DFT results

An O atom (neighbours Zn at 1.92 Å (which has 4 O), Zn at 2.03 Å (4 O), In at 2.17 Å (6 O), In at 2.23 Å (6 O); 2.58 Å from the defect) at an O vacancy holding one H (charge +1; as H on metal; the missing O was bonded to 1 Ga and 2 Zn; nearest metals Ga at 1.7 Å, Zn at 2.2 Å, Zn at 2.3 Å, Ga at 3.2 Å and Ga at 3.4 Å) in amorphous InGaZnO4 was studied in HSE06 on r2SCAN geometries (remark: such values missed their lab check; a learned potential made the glass), where its C_Q(¹⁷O) equals 2.23 MHz and its asymmetry parameter η of the electric field gradient tensor equals 0.25.
the reaction of [ScF₂(H₂O)₄]⁺ with F⁻ in water to give dissolved [ScF₃(H₂O)₃] and H₂O was studied in ωB97M-V/SMD//B3LYP-D4 with 12 explicit outer waters plus a DLPNO-CCSD(T) correction found without them (remark: the same calculation in ωB97M-V/SMD missed its lab check; the method's mean absolute error on like measurements is 2.3 log units), where its log K for binding at 25 °C equals 2.8.
SiH₄ on unpassivated, bare Cu(111) (1.14 intact molecules per nm²) was studied in r2SCAN+rVV10, where its length of the shortest adsorbate-to-surface Si-Cu bond equals 2.36 angstrom, its length of the shortest adsorbate-to-surface H-Cu bond equals 1.61 angstrom and its maximum change in Si–H bond length upon adsorption equals 0.199 angstrom.
N_O-Nb_Sn in tetragonal rutile stannic oxide (charge state 0) was studied in r²SCAN (remark: such values missed their lab check), where its initial-state O 1s core-level binding energy shift relative to the pristine crystal for an atom 2.2 Å from the defect center equals 0.04 eV, its initial-state E_B(defective) − E_B(pristine) for O 1s, averaged over 2 atoms 2.3 Å from the defect center equals 0.06 eV, its initial-state O 1s core-level binding energy shift relative to the pristine crystal for an atom 2.4 Å from the defect center equals 0.20 eV, its initial-state O 1s core-level binding-energy shift relative to the perfect crystal (single atom 3.1 Å from the defect center, lower value of the 2 inequivalent sites at that distance) equals -0.37 eV, its mean O 1s BE shift vs. defect-free bulk in the initial-state approximation (2 atoms 3.1 Å from the defect centre, higher-valued of 2 groups at this distance) equals -0.08 eV and its initial-state E_B(defective) − E_B(pristine) for O 1s, averaged over 2 atoms 3.2 Å from the defect center equals 0.06 eV.
Within ωB97M-V/C-PCM//B3LYP-D4, the breaking of the Si-N bond by HF₂⁻(aq) in SiN_x modeled as the cluster Si(NHSiH₃)₃-NH₂ (3 additional explicit water molecules, 1 M etchant, associative mechanism) (remark: this method missed its lab check; ωB97M-V's Si-N barriers are far below those from measured etch rates) is found to have a Gibbs free energy barrier at 25 °C (largest rise from the reactants or any preceding minimum) of 50.7 kJ mol⁻¹ and a lg(k/s⁻¹) per bond from Eyring theory at 25 °C and c(etchant) = 1 mol/L of 3.9.
Within r2SCAN ΔSCF on r2SCAN+rVV10 geometries, an O atom (in Cl3GaHHfO2; bonded to Ga and Hf) of the adsorbed product of the step Ga-O-H* + HfCl4 → Ga-O-HfCl3* + HCl (earlier: GaMe3 binds at O-H and loses Me as CH4, then H2O replaces the grafted group's Me with OH, releasing CH4 (twice)) on OH-terminated α-cristobalite SiO₂(101) bearing 4.9 single Si–OH groups per square nanometer (adsorption density 0.61 nm⁻²) (remark: not checked against measurements; the product may have lower forms) is found to have an O 1s core-level shift with respect to O bound to 2 H atoms in gaseous H₂O of -3.38 eV, an O 1s XPS shift due to initial-state effects, relative to O with 2 bonded H neighbors in H₂O vapor of 0.14 eV and a screening term in ΔE_B(O 1s) relative to O bound to 2 H in H₂O(g) of -3.52 eV.
The reaction [C2H5O]* + MoO2Cl2 → Cl* + [C2H5O]MoO2Cl at a full inhibitor layer of ethanol (bound by EtOH + OH* → C2H5O* + H2O; 5.9 per nm²) on non-crystalline HfO₂ with 6.7 surface OH groups per square nanometer (simulation cell cross-section 1.19 nm²) was studied in rev-vdW-DF2//r2SCAN+rVV10 (remark: not checked against measurements; one patch of a glass that a learned potential made), where its overall reaction energy, separated reactants to separated products equals -0.29 eV.
Within GGA-PBEsol, O atoms dispersed at random in the lattice interstices of molybdenum (Mo) (space group No. 229) (N_defects/N_sites = 12.0/100) is found to have a root-mean-square displacement of atoms from their ideal lattice positions of 0.22 angstrom, a largest principal strain against the perfect crystal at equal volume (in any cell, uncertain by up to 2 points) of 1.9 % and an average CN (interstitial–Mo) of 5.2.
Within ωB97M-V//ωB97X-D3(BJ), the gas-phase dissociation AlMe(Me-amd) → AlMe + Me-amd (Me-amd: N,N'-dimethylacetamidinato) (remark: not checked against measurements) is found to have a ΔE_diss(0 K) of 3.19 eV.
Within PBE0-D3(BJ)//ωB97X-D3(BJ), H-atom loss on electron ionization of gaseous SiH₂BrI (products: SiHBrI⁺ + H + 2 e⁻) (remark: not checked against measurements) is found to have a thermochemical onset at 0 K of 11.11 eV.
CO₂* on CO-precovered Ru(0001), 5.9 CO nm⁻² (cell cross-section 1.02 nm^2) was studied in optB88-vdW//rev-vdW-DF2 (remark: the same calculation in rev-vdW-DF2 missed its lab check on clean surfaces), where its chemisorption or physisorption energy (negative if bound) equals -0.33 eV and its change in adsorption energy relative to the clean surface (positive = weaker binding) equals 0.13 eV.
the gas-phase dissociative ionization e⁻ + i-C4H10 → iPr + CH3⁺ + 2 e⁻ (parent molecule: isobutane) was studied in B2GP-PLYP-D3(BJ)//ωB97X-D3(BJ) (remark: this method's mean absolute error is over its lab check's limit), where its thermochemical onset at 0 K equals 13.35 eV.
Within ωB97X-D3(BJ), gaseous RuOF3 is found to have a molecular dipole moment of 2.50 D.
Within PBE0-D3(BJ)//ωB97X-D3(BJ), gaseous Ni(PF3)3 (name: tris(trifluorophosphine)nickel) (remark: not checked against measurements; the double hybrid and the other functionals disagree) is found to have a vertical ionisation energy (VIE) of 8.63 eV and an adiabatic ionization energy of 7.75 eV.
Within PBE0-D3(BJ), the gas-phase reaction HfCl3(NH2) → HfCl3 + NH2 is found to have a Hf-N bond length to the leaving ligand in the reactant of 1.981 angstrom, a total bond order to the leaving ligand (Wiberg-Mayer analysis) of 1.15, a relaxed force constant of the bond that breaks of 374 N/m, a Bader charge of the leaving ligand in the reactant of -0.54 e and an electronic dissociation energy to unrelaxed fragments of 472 kJ mol⁻¹.
Within r²SCAN, Ti–Si vacancy pair in titanium disilicide (TiSi₂) (space group No. 70) (axes labelled so that c > b > a) (remark: not checked against measurements) is found to have an association energy (Si vacancy and Ti vacancy, positive means attraction) of 0.54 eV.